Q: What does DFT-r2SCAN give for Zr2Ni2Ga (Cmmm)?
A: The D(E) averaged from about 0.2 eV below to about 0.2 eV above EF is 0.731 states/eV per atom, the intraband plasma frequency ωp (isotropic average) is 4.649 eV and the directionally averaged resistivity–mean free path product is 9.902 10⁻¹⁶ Ω m².

Q: What does PBEsol+SOC give for tetragonal LuSc3In4 (#139)?
A: The D(E) averaged from about 0.2 eV below to about 0.2 eV above EF is 0.913 states/eV per atom.

Q: What does LDA (VWN) give for tetragonal YPt5As (#123)?
A: The D(E) averaged from about 0.2 eV below to about 0.2 eV above EF is 0.281 states/eV per atom.

Task: estimate the DFT-PBEsol result for LaAl2C2 (P-3m1).
Answer: D(E) averaged from about 0.2 eV below to about 0.2 eV above EF 0.248 states/eV per atom, shear modulus (VRH average) 115.5 GPa, polycrystalline Young's modulus (Hill) 273.2 GPa, elastic stiffness constant C11 276.8 GPa, elastic stiffness constant C12 62.23 GPa and elastic stiffness constant C13 82.79 GPa

Q: What does DFT-HSE06 give for Nb2GaC (R-3m)?
A: The D(E) averaged from about 0.2 eV below to about 0.2 eV above EF is 0.342 states/eV per atom and the average electron speed at the Fermi level is 6.042 10⁵ m/s.

Task: estimate the DFT (LDA) result for monoclinic Ga3In2N4Sb (#8).
Answer: D(E) averaged from about 0.2 eV below to about 0.2 eV above EF 0.118 states/eV per atom

Q: What does DFT-r2SCAN give for L21 GdPd2In (+2% biaxial (001) strain at constant perpendicular cell length)?
A: The D(E) averaged from about 0.2 eV below to about 0.2 eV above EF is 0.543 states/eV per atom, the average electron speed at the Fermi level is 6.568 10⁵ m/s, the degree of spin polarisation around EF is 1.68 %, the largest single-site spin moment (m_max) is 7.123 Bohr magnetons, the strain energy is 10.77 meV/atom and the mean in-plane normal stress in the tension-positive convention is 4.223 GPa.

Task: estimate the DFT-PBEsol result for cubic TiFe5 (#216) (at a pressure of 5 GPa).
Answer: D(E) averaged from about 0.2 eV below to about 0.2 eV above EF 1.128 states/eV per atom, degree of spin polarisation around EF -28.62 % and largest single-site spin moment (m_max) 2.782 Bohr magnetons

Q: What does DFT-PBEsol give for tetragonal ordered LaIn0.5Al0.5 (#123)?
A: The D(E) averaged from about 0.2 eV below to about 0.2 eV above EF is 0.550 states/eV per atom, the average electron speed at the Fermi level is 3.186 10⁵ m/s, the shear modulus (VRH average) is 25.63 GPa, the polycrystalline Young's modulus (Hill) is 66.45 GPa, the elastic stiffness constant C11 is 69.23 GPa and the elastic stiffness constant C12 is 45.46 GPa.

Task: estimate the DFT (LDA) result for tetragonal CoCuAl2 (#123) (at the lattice parameters of TiCuAl2).
Answer: D(E) averaged from about 0.2 eV below to about 0.2 eV above EF 0.702 states/eV per atom, average electron speed at the Fermi level 4.054 10⁵ m/s and largest single-site spin moment (m_max) 0.000 Bohr magnetons

Task: estimate the DFT-HSE06 result for cubic TiRuRhSn (#216).
Answer: D(E) averaged from about 0.2 eV below to about 0.2 eV above EF 0.881 states/eV per atom and average electron speed at the Fermi level 2.491 10⁵ m/s

Q: What does DFT-HSE06 give for tetragonal Ti4TaAg3 (#123)?
A: The D(E) averaged from about 0.2 eV below to about 0.2 eV above EF is 0.739 states/eV per atom.

Task: estimate the WC result for tetragonal CrPt (#123) (remark: not the ground state).
Answer: D(E) averaged from about 0.2 eV below to about 0.2 eV above EF 1.037 states/eV per atom, average electron speed at the Fermi level 3.718 10⁵ m/s, degree of spin polarisation around EF 34.13 % and largest single-site spin moment (m_max) 0.823 Bohr magnetons
In the lab, CrPt (CuAuI type, P4/mmm) shows an ordered moment of 2.24 μB (for Cr, 300 K, atomically ordered).

Q: What does r2SCAN+SOC give for SnMoS3Te (P3m1) (remark: doubtful)?
A: The D(E) averaged from about 0.2 eV below to about 0.2 eV above EF is 0.323 states/eV per atom.

Task: estimate the DFT (LDA) result for trigonal Ge3C (#156) (under biaxial strain of -1.6% in the (10-10) plane).
Answer: D(E) averaged from about 0.2 eV below to about 0.2 eV above EF 0.211 states/eV per atom, average electron speed at the Fermi level 4.440 10⁵ m/s, strain energy 5.690 meV/atom and mean in-plane normal stress in the tension-positive convention -3.407 GPa

Task: estimate the DFT-HSE06 result for hexagonal HfZr2 (#191) (under biaxial strain of -1% in the (0001) plane).
Answer: D(E) averaged from about 0.2 eV below to about 0.2 eV above EF 0.516 states/eV per atom, average electron speed at the Fermi level 3.970 10⁵ m/s, strain energy 3.492 meV/atom and mean in-plane normal stress in the tension-positive convention -2.516 GPa